At the DFT (PBEsol) level, a (101) film of Fe₂Co₂Pd (thickness ≈ 11 Å, indices referred to the ordered cell) shows a vacuum work function of 4.44 eV. According to r2SCAN+rVV10, the (1 0 0) face of Cs₂AuMnBr₆ (I4/mmm) (thickness t = 3.9 Å) (remark: doubtful: it includes the strain energy of another functional's geometry) has a specific surface energy of 0.20 J/m^2. At the MACE-MPA-0 (machine-learned potential) level, V₂Ni₃ (Cmcm) shows an incompressibility of 180 GPa. At the DFT (r2SCAN) level, Sn substituting for Cu in Cu (Fm-3m) (1 in 27) (remark: doubtful) shows a substitution energy E_sub of 0.55 eV.